DFT results

When a neutral V vacancy in SrAgVTe3 in P21/m (24-atom cell, from the pure elements) is calculated with MACE-MPA-0 (machine-learned potential), the formation energy is 1.15 eV. When neutral interstitial B (Bᵢ) in Sc₃AlO in Pm-3m, no. 221 (relative to the pure elements, supercell of 40 atoms) is calculated with vdW-DF2 (remark: doubtful: it includes the strain energy of another functional's geometry), the formation energy is 0.68 eV. We ran HSE on a neutral B monovacancy (VB) in HgB₂SnO₆ in R-3, no. 148 (relative to the pure elements, supercell of 40 atoms) (remark: doubtful: it includes the strain energy of another functional's geometry) and found that its formation energy is 11.39 eV. When a neutral Ge vacancy (next to 1 Si and 3 Sn) in Sn4SiGe3 in Pm (32-atom cell, from the pure elements) is calculated with DFT-LDA (remark: doubtful: it includes the strain energy of another functional's geometry), the formation energy is 1.58 eV. When Hf₂CSe in R3m, no. 160 is calculated with vdW-DF3-opt2, the density of states within about 0.2 eV of the Fermi level is 0.126 states/eV per atom. We ran r2SCAN+D3(BJ)-ATM on Li₃AcAsP in C2/m, no. 12 (remark: doubtful) and found that its electron effective mass is 0.33 electron masses. When a substitutional Cu dopant (CuTi) in alpha-titanium (1-in-36 replacement) is calculated with r²SCAN, the density of states within about 0.4 eV of the Fermi level is 1.115 states/eV per atom. We ran r²SCAN on Ti3ZnC in R-3m and found that its lattice constant a is 5.865 Å, its lattice constant c is 7.190 Å, its density is 5.140 g/cm³, its mean distance to the nearest neighbour is 2.246 Å and its mean distance from C to its 6 nearest neighbours is 2.074 Å. We ran GGA-PBEsol on TaIr₂ (010) in Cmmm, no. 65 (d_slab = 18.0 Å) and found that its work function is 5.07 eV. When Ga₅As₄Sb (100) in I-4, no. 82 (d_slab = 13.6 Å) is calculated with sX-LDA, the ionization energy is 5.03 eV. When Nb₂Pt₂S₄Te₃Se in P1, no. 1 is calculated with r2SCAN+D3(BJ), the computed band gap is 0.00 eV. We ran PET-OMat-S (machine-learned potential) on FeCo₅Ga₄ (110) in P4/mmm, no. 123 (d_slab = 4.0 Å) and found that its surface energy is 1.56 J/m².